[ωB97M-V//ωB97X-D3(BJ)] gas-phase release of a singly charged hydrogen cation from IrHCl3⁺ to form IrCl3 (remark: not checked against measurements): ΔE_diss(0 K) = 6.79 eV
[transition-state theory on r²SCAN+rVV10] bare tungsten(110), reaction MoCl5 → MoCl4* + Cl* at a full inhibitor layer of hexanethiol (bound by HexSH → C6H13S* + ½ H2; 6.1 per nm²), 1.48 nm² surface unit cell, gas-phase pressure of 10 Pa (remark: not checked against measurements; each molecule is taken to wait as the bound ion; from a constrained structure, not a true saddle; the inhibitors move aside, over an unknown barrier; the top may be a constrained point on the way into the layer; with estimated vibrations): base-10 logarithm of the reactive sticking coefficient, 400 °C = -21.7
[r²SCAN + Boltzmann transport with a constant mean free path] Al2CaGe2 in P-3m1, #164, r2SCAN-relaxed structure (remark: not checked against measurements; its Fermi surface is small, so slight doping could change this greatly): three-axis average of the transverse orbital MR at a field-mean free path product of 100 T nm = 4.8 %, three-axis average of the transverse orbital MR at a field-mean free path product of 1000 T nm = 200 %, relative resistivity change from orbital motion in a longitudinal magnetic field, averaged over three axes at Bℓ = 100 T nm = 1.5 %, relative resistivity change from orbital motion in a longitudinal magnetic field, averaged over three axes at Bℓ = 1000 T nm = 19 %
[transition-state theory on r²SCAN+rVV10] amorphous Si3N4 film surface with NH2 and NH site densities of 4.3 and 4.3 nm⁻², respectively, reaction N-H* + Mo(cht)(CO)3 → N-Mo(CO)3(cht·H)* (Mo(cht)(CO)3 = tricarbonyl(cycloheptatriene)molybdenum), 1.16 nm² surface unit cell, gas-phase pressure of 10 Pa (remark: this method missed its lab check on sticking probabilities; a higher saddle may lie on the way; a lower path may exist; its edge-sharing tetrahedra may be unusually reactive; one patch of a glass that a learned potential made; the slab has a lower form; with estimated vibrations): log10 of the attempt frequency for reaction from the adsorbed state in s⁻¹ at 250 °C = 12.2, common logarithm of the forward reaction rate coefficient (per second, from the adsorbed state) at 250 °C = -4.3
[r²SCAN-D4//ωB97X-D3(BJ)] gaseous Sn(hmds)2, name: bis(bis(trimethylsilyl)amido)tin (remark: not checked against measurements): vertical ionization potential = 7.29 eV, adiabatic ionization energy = 7.01 eV, vertical first electron affinity = 0.71 eV, adiabatic electron affinity Eea = 1.25 eV, E(neutral) − E(anion) at the anion's equilibrium geometry = 1.52 eV
[transition-state theory on HSE06-D3(BJ)//r²SCAN+rVV10] otherwise H-covered Si(001)-2×1 with rebonded SB steps, reaction SiH2Cl2(g) → SiHCl2* + H* (dissociative adsorption) at two neighbouring rebonded atoms at a step's foot (bare Si and bare Si), 4.73 nm² cell (remark: r2SCAN+rVV10 missed its lab check on barriers; a barrierless path may exist): log10 of the reaction rate per free site in s⁻¹ from the gas at 1 Torr and 600 °C = 4.6, log10 of the reaction rate per free site in s⁻¹ from the gas at 1 Torr and 800 °C = 4.2, log10 of the reaction rate per free site in s⁻¹ from the gas at 1 Torr and 1000 °C = 3.9
[scalar-relativistic ωB97M-V] an isolated pair of neutral Ne and V atoms, lowest electronic state found, relative to the separate atoms (remark: not checked against measurements): E_int at R = 2.6 Å = 0.164 eV
[ωB97M(2)//PBE0-D3(BJ)] gas-phase reaction TiI3 → TiI2 + I: BDE at 298 K = 285.0 kJ/mol
[r2SCAN meta-GGA] low-density non-crystalline InGaZnO4 (mass density 5.24 g/cm³), H atom (neighbours In at 1.77 Å (which has 4 O); nearest O at 2.69 and 2.79 Å) at interstitial H (charge -1; as H on metal; nearest metals In at 1.8 Å, In at 2.9 Å, Zn at 3.3 Å, In at 3.4 Å and Zn at 3.5 Å) (remark: such values missed their lab check, which had only other elements; a learned potential made the glass; usually not the lowest form at this charge): quadrupolar coupling C_Q(²H) = 0.050 MHz, EFG tensor asymmetry = 0.13
[HSE06 ΔSCF on r²SCAN geometries] m-hafnium oxide, complex formed by a hydrogen interstitial defect and fluorine replacing oxygen, charge -2, on the O site with 4 Hf at 2.14 to 2.25 Å, atom: Hf with 1 H at 2.02 Å, 6 O at 2.06 to 2.33 Å and 1 F at 2.31 Å, 2.0 Å from the defect (remark: such values missed their lab check, which had only other elements; the frozen core may make Hf's shifts 10 to 20% too large): change in hafnium 4f binding energy from its perfect-crystal value = -1.52 eV
[r2SCAN meta-GGA] substitutional Ru on Al sites at the Σ5 (210)[001] STGB in L1₂ Al3Sc, solute coverage of 0.89 nm⁻² (remark: not checked against measurements): segregation energy at the most favorable site relative to the corresponding bulk Al3Sc site, negative if segregating = -0.97 eV
[LAK on r²SCAN geometries] Ga2O3 (amorphous), Ga atom (bonded to 4 O; 2.65 Å from the defect) at interstitial H (charge -1; as a hydroxyl; nearest metals Ga at 2.5 Å, Ga at 2.5 Å, Ga at 2.6 Å, Ga at 2.7 Å and Ga at 2.7 Å) (remark: such values missed their lab check; a learned potential made the glass; metals trap two of the electrons, and in HSE06 such forms are almost never as stable as charge +1; includes a lasting rearrangement of the glass; the sign means little, as η is near 1): ⁷¹Ga C_Q = -12.0 MHz
[PBEsol ΔSCF on r²SCAN+rVV10 geometries] pristine NiAl (110) facet, Zn atom (in CH3Zn; bonded to C, and to 2 Ni and Al of the surface) of reacted ZnMe2 (split into CH3Zn (on Al and Ni) and CH3 (on Al and Ni)), surface coverage 1.08 nm⁻² (remark: not checked against measurements; other products may be lower): core-level Zn 2p3/2 binding-energy shift (relative to Zn bonded to 2 C in gaseous ZnMe2, after adding the adsorbate-free surface's work function) = -2.52 eV
[LAK on r²SCAN geometries] InGaZnO4 in the R3m structure with 11.1% W occupancy of the In positions (dopant density 1.4×10²¹ cm⁻³), crystalline, separate Ga and Zn layers, periodic dopants (q = 0, site sym. m), undoped r2SCAN cell, w/o SOC (remark: not checked against measurements; dopant states pin the Fermi level, so the carrier count is an estimate): energy shift of the top of the valence band on doping, with the cores of the host atoms lined up = -0.009 eV, Bloch character retained by the valence band edge = 99 %, projection of the VBM state onto W = 0.1 %, spin splitting at the top of the valence band (E_minority − E_majority) = 0.003 eV, dopant-induced CB edge shift (host-core reference) = 0.045 eV, retained spectral weight at the conduction band minimum (CBM) = 89 %
[r²SCAN+rVV10] fluorinated (-111)-oriented slab of monoclinic ZrO2 with 18.0 × 10¹⁴ fluorine atoms per cm², ligand transfer F* + SiHCl(CH3)2 → Cl* + SiHF(CH3)2, which hands Cl to a top Zr atom (originally bonded to 5 F and 3 O), 1.33 nm² slab cell (remark: not checked against measurements; includes a rearrangement after desorption; the ligand ends on another atom; the starting site has a lower form; the surface is metastable, as it has a lower form): reaction energy of the product desorption step = -0.37 eV
[ωB97M-V/SMD//B3LYP-D4] breaking of the In-N bond in [In(OH)3-NH2]⁻ (a model cluster for InN under alkaline conditions) by HF in aqueous solution, plus 3 explicit H2O, etchant conc. 1 M, route beginning with attachment of the incoming group to the metal (remark: this method missed its lab check; includes the metal's uptake of water; the metal may hold too few waters): reactant-complex free energy at 25 °C, referenced to the free reactants = -84.4 kJ/mol, Gibbs energy of activation Δ‡G for TS1 measured from the isolated reactants (formation of the In-F bond, 25 °C) = -59.5 kJ/mol, intermediate free energy referenced to the free reactants (bond not yet broken, entering group other than water bonded to the metal, 25 °C) = -100.3 kJ/mol, relative free energy of TS2 at 25 °C (In-N cleavage, separated reactants taken as zero) = -60.6 kJ/mol, Gibbs free energy of the product complex relative to the separated reactants at 25 °C = -64.0 kJ/mol